Computed values

K₂HgSnCl₆ (P4/mmm), using the K₂PbSnCl₆ cell parameters by PBE → mean nearest-neighbor separation 2.938 Å, avg. NN distance at the Hg site (6 neighbors) 2.767 Å
TaAsCl (P-6m2), P-6m2 order with 33% unlike pairs by PBE+D3(BJ) → near-Fermi-level density of states (DOS, window half-width ≈ 0.4 eV) 0.474 states/eV per atom
Sn₂SSe (P2₁/m) by PBE (remark: doubtful: it includes the strain energy of another functional's geometry) → energy relative to the ordered Pmn21 structure -0.208 meV atom⁻¹
KMoS₂ (P1̄) by PBEsol → V/N 19 Å³ per atom